DFT results

[r²SCAN+rVV10 with HSE06 band edges] Bi₃SbTe₆ [R-3m], substitutional Br impurity at the Te site (Br_Te), ordered alloy, lattice site 3a, coordination shell Bi ×6 at avg. 3.26 Å, best-case growth for forming this defect, Δμ(Br) = -1.08 eV, Δμ(Te) = -0.22 eV w.r.t. the pure elements (remark: not checked against measurements): formation energy with Fermi level at valence band top (charge +1) = -0.10 eV, formation energy with Fermi level in mid gap = 0.25 eV
[r²SCAN with HSE06 band edges] zirconium orthosilicate [I4₁/amd], Ti in an interstitial position (Tiᵢ), at the chemical-potential limit giving the lowest formation energy, Δμ(Ti) = -1.25 eV (elemental reference) (remark: a lower state may be missing; not checked against measurements): formation energy with Fermi level at valence band top (charge +2) = -4.29 eV, formation energy with Fermi level at valence band top (charge +1) = 0.16 eV, formation energy with Fermi level at valence band top (charge 0) = 5.51 eV, formation energy with Fermi level at valence band top (charge -1) = 11.42 eV, formation energy with Fermi level at valence band top (charge -2) = 17.54 eV
[r²SCAN with HSE06 band edges] ordered Ga₀.₇₅Al₀.₂₅P [P-43m], substitutional Pt impurity at the Al site (Pt_Al), chemically ordered alloy, growth conditions giving the lowest formation energy, Δμ(Pt) = -1.29 eV, Δμ(Al) = -0.95 eV with respect to elemental Pt and Al (remark: the defect may not keep this charge in a larger cell; not checked against measurements): formation energy with Fermi level at valence band top (charge +3) = 2.41 eV
[r²SCAN+rVV10 with HSE06 band edges] 2H-molybdenum(IV) telluride [P6₃/mmc], substitutional Sr impurity at the Mo site (Sr_Mo), growth conditions chosen to minimise the dopant's formation energy, chemical potentials of -4.04 eV (Sr) and -0.92 eV (Mo) referenced to the elements (remark: not checked against measurements): formation energy with Fermi level at valence band top (charge -1) = 5.34 eV, formation energy with Fermi level at valence band top (charge -2) = 6.16 eV, formation energy with Fermi level in mid gap = 4.75 eV
[r²SCAN with HSE06 band edges] silicon carbodiimide nitride [Aea2], W in an interstitial position (Wᵢ), with Δμ_W = -1.76 eV relative to the elemental phase (remark: a lower state may be missing; the host itself is unstable; the chemical potentials are unsure; the defect may not keep this charge in a larger cell; an unsure finite-size correction; not checked against measurements): formation energy with Fermi level at valence band top (charge +4) = 1.96 eV
[r²SCAN with HSE06 band edges] MgZn7Se8 [F-43m], interstitial O, an ordered alloy, in the growth that favours it most, with chemical potentials relative to the elements of -3.04 eV for O (remark: a lower state may be missing; not checked against measurements): formation energy with Fermi level at valence band top (charge 0) = 2.82 eV, formation energy with Fermi level at valence band top (charge -2) = 6.05 eV, formation energy with Fermi level in mid gap = 2.82 eV
[r²SCAN with HSE06 band edges] Al7BN8 [Cm], interstitial Cr, an ordered alloy, in the growth that favours it most, with chemical potentials relative to the elements of 0 eV for Cr (remark: a lower state may be missing; an unsure finite-size correction; not checked against measurements): formation energy with Fermi level at valence band top (charge +5) = -2.78 eV, formation energy with Fermi level at valence band top (charge +4) = -3.41 eV, formation energy with Fermi level at valence band top (charge +3) = -3.53 eV
[r²SCAN with HSE06 band edges] fluorite cerium(IV) oxide, substitutional B impurity at the O site (B_O), growth conditions Δμ_B = 0 eV and Δμ_O = 0 eV, measured from the elemental solids or gases (remark: an unsure finite-size correction; not checked against measurements): formation energy with Fermi level at valence band top (charge +5) = -10.10 eV, formation energy with Fermi level in mid gap = -1.03 eV
[r²SCAN with HSE06 band edges] ordered Mg₀.₂₅Zn₀.₇₅Se [P-43m], substitutional P impurity at the Se site (P_Se), chemically ordered alloy, growth conditions giving the lowest formation energy, Δμ(P) = -0.4 eV, Δμ(Se) = -1.5 eV with respect to elemental P and Se (remark: the defect may not keep this charge in a larger cell; an unsure finite-size correction; not checked against measurements): formation energy with Fermi level at valence band top (charge +4) = 1.91 eV
[HSE06] monoclinic ZrO2 [P21/c], interstitial N, with the pure elements as reservoirs (remark: a lower state may be missing; not checked against measurements): formation energy with Fermi level at valence band top (charge +2) = -0.11 eV
[r²SCAN+rVV10 with HSE06 band edges] orthorhombic germanium monoselenide, substitutional Sn impurity at the Se site (Sn_Se), growth conditions chosen to minimise the dopant's formation energy, chemical potentials of -0.51 eV (Sn) and -0.45 eV (Se) referenced to the elements (remark: not checked against measurements): formation energy with Fermi level at valence band top (charge +4) = 1.51 eV, formation energy with Fermi level at valence band top (charge +3) = 1.65 eV, formation energy with Fermi level at valence band top (charge +2) = 1.73 eV, formation energy with Fermi level at valence band top (charge +1) = 2.04 eV
[r²SCAN+rVV10 with HSE06 band edges] zinc blende cadmium(II) telluride, substitutional Hf impurity at the Cd site (Hf_Cd), growth conditions chosen to minimise the dopant's formation energy, chemical potentials of -0.87 eV (Hf) and 0 eV (Cd) referenced to the elements (remark: not checked against measurements): formation energy with Fermi level at valence band top (charge +2) = -0.39 eV, formation energy with Fermi level in mid gap = 1.19 eV
[r²SCAN with HSE06 band edges] ordered PbZr₀.₅Ti₀.₅O₃ [R3m], substitutional Rh impurity at the Zr site (Rh_Zr), growth conditions chosen to minimise the dopant's formation energy, chemical potentials of -0.62 eV (Rh) and -8.84 eV (Zr) referenced to the elements (remark: not checked against measurements): formation energy with Fermi level at valence band top (charge -4) = 10.77 eV, formation energy with Fermi level at valence band top (charge -5) = 13.41 eV, formation energy with Fermi level in mid gap = -0.13 eV
[HSE06] WO3 [P21/c], P on W's site, with the pure elements as reservoirs (remark: a hybrid suits this metal reservoir poorly; not checked against measurements): formation energy with Fermi level at valence band top (charge +2) = 0.06 eV
[r²SCAN with HSE06 band edges] ferroelectric LiTaO3 [R3c], Ce on Li's site, in the growth that favours it most, with chemical potentials relative to the elements of -3.32 eV for Ce and -1.49 eV for Li (remark: not checked against measurements): formation energy with Fermi level at valence band top (charge +3) = -10.27 eV, formation energy with Fermi level at valence band top (charge +2) = -7.15 eV, formation energy with Fermi level at valence band top (charge +1) = -2.10 eV, formation energy with Fermi level in mid gap = -2.11 eV
[r²SCAN with HSE06 band edges] Ta3N5 [Cmcm], vanadium (V, which isn't a vacancy) on Ta's site, on the 8f site with 6 N neighbours at a mean 2.09 Å, with chemical potentials relative to the elements of -1.69 eV for V and -1.68 eV for Ta (remark: not checked against measurements): formation energy with Fermi level at valence band top (charge +4) = -0.86 eV, formation energy with Fermi level at valence band top (charge +3) = 0.07 eV, formation energy with Fermi level at valence band top (charge +2) = 1.12 eV, formation energy with Fermi level at valence band top (charge 0) = 1.67 eV, formation energy with Fermi level at valence band top (charge -1) = 3.37 eV, formation energy with Fermi level at valence band top (charge -2) = 5.25 eV
[r²SCAN+rVV10 with HSE06 band edges] 2H-MoSe2 [P63/mmc], Ag on Mo's site, in the growth that favours it most, with chemical potentials relative to the elements of -0.16 eV for Ag and -2.17 eV for Mo (remark: not checked against measurements): formation energy with Fermi level at valence band top (charge 0) = 3.58 eV, formation energy with Fermi level at valence band top (charge -1) = 4.27 eV, formation energy with Fermi level at valence band top (charge -2) = 5.37 eV, formation energy with Fermi level at valence band top (charge -3) = 6.85 eV, formation energy with Fermi level in mid gap = 3.58 eV
[HSE06] ordered Hf₀.₅Zr₀.₅O₂ [Cmmm], Mn in an interstitial position (Mnᵢ), Δμi = 0 for all elements, relative to the elemental phases (remark: a lower state may be missing; an unsure finite-size correction; a hybrid suits this metal reservoir poorly; not checked against measurements): formation energy with Fermi level at valence band top (charge +5) = -9.69 eV
[r²SCAN+rVV10 with HSE06 band edges] rhombohedral bismuth(III) telluride, substitutional Pt impurity at the Bi site (Pt_Bi), growth conditions chosen to minimise the dopant's formation energy, chemical potentials of -0.6 eV (Pt) and -0.16 eV (Bi) referenced to the elements (remark: not checked against measurements): formation energy with Fermi level at valence band top (charge +1) = 0.81 eV, formation energy with Fermi level at valence band top (charge 0) = 1.43 eV, formation energy with Fermi level at valence band top (charge -1) = 2.14 eV, formation energy with Fermi level in mid gap = 1.23 eV
[r²SCAN+rVV10 with HSE06 band edges] gallium(III) antimonide-I, substitutional Cd impurity at the Ga site (Cd_Ga), growth conditions chosen to minimise the dopant's formation energy, chemical potentials of -0.16 eV (Cd) and -0.42 eV (Ga) referenced to the elements (remark: an unsure finite-size correction; not checked against measurements): formation energy with Fermi level at valence band top (charge -1) = 0.71 eV, formation energy with Fermi level in mid gap = 0.27 eV
[r²SCAN with HSE06 band edges + a polaron self-interaction correction] rhombohedral YOF [R-3m], Ca on Y's site, in the growth that favours it most, with chemical potentials relative to the elements of -5.71 eV for Ca and -8.04 eV for Y (remark: not checked against measurements): formation energy with Fermi level at valence band top (charge 0) = 1.56 eV
[r²SCAN with HSE06 band edges] B-Nb2O5 [C2/c], Se on O's site, on the 8f site with 2 Nb neighbours at a mean 1.94 Å, in the growth that favours it most, with chemical potentials relative to the elements of -0.12 eV for Se and -2.93 eV for O (remark: an unsure finite-size correction; not checked against measurements): formation energy with Fermi level at valence band top (charge +6) = -12.90 eV
[r²SCAN+rVV10 with HSE06 band edges] ordered Mg₀.₅Zn₀.₅Se [P-4m2], substitutional Ir impurity at the Mg site (Ir_Mg), chemically ordered alloy, growth conditions giving the lowest formation energy, Δμ(Ir) = 0 eV, Δμ(Mg) = -2.33 eV with respect to elemental Ir and Mg (remark: an unsure finite-size correction; not checked against measurements): formation energy with Fermi level at valence band top (charge +3) = 1.01 eV, formation energy with Fermi level at valence band top (charge -3) = 11.58 eV